AuTaBr6 in R-3, at 4 GPa
functional: HSE06 hybrid DFT
conduction-band effective mass: 0.77 m0